Calculations on FeNi2P in #62 with r²SCAN yield a worst-axis resistivity scaling figure of merit ρ_0 × λ of 28.9 ×10⁻¹⁶ Ω m² and a transport spin polarization of 64 %. With r²SCAN, we obtain for SrRhCuIn in R3m a nearest-neighbour Rh–In distance of 2.63 Å, a nearest-neighbour Cu–In distance of 2.66 Å and a nearest-neighbour Sr–Cu distance of 2.96 Å. With r2SCAN + spin-orbit coupling, we obtain for C4N4S4Cl2 in Pbca a valence-band spin splitting of 0.00 meV, a linear spin-splitting coefficient for holes of 0.00 eV Å, a spin splitting of the conduction band of 0.00 meV and a conduction-band spin-splitting coefficient α of 0.00 eV Å. With r²SCAN, we obtain for Ni2ZnGa in #123 an unscreened Drude plasma frequency ħω_p of 6.56 eV, an unscreened plasma energy (minimum over polarisation directions) of 6.26 eV, a first (lowest) plasmon energy of 14.72 eV, a Q_LSP (−ε′/ε″) at 633 nm of 0.43, a fraction of incident sunlight absorbed by an opaque specimen of 37 % and a luminous transmittance T_lum for a 10 nm thin film of 41 %.